Crystal & Symmetry & Method & Shear modulus [GPa] & E-modulus [GPa] & Poisson ratio & Mass per unit volume [g/cm^3] & Inverse volume compressibility [GPa] & A$_U$ \\
\hline
P$_3$SeTe$_3$Y$_8$ & R$\bar{3}$m, rhombohedral & r2SCAN+rVV10 & 45.3 & 113 & 0.24 & 5.27 & 72.9 & 0.94 \\
Pd6AgAu & C2/m & r²SCAN & 47.0 & 129 & 0.37 & 12.6 & 168 & 1.6 \\
ScRhAl & Imma & r²SCAN & 66.4 & 172 & 0.30 & 5.86 & 139 & 0.56 \\
CoGa$_5$Lu & P4/mmm, tetragonal & r²SCAN & 61.1 & 153 & 0.25 & 8.45 & 101 & 0.11 \\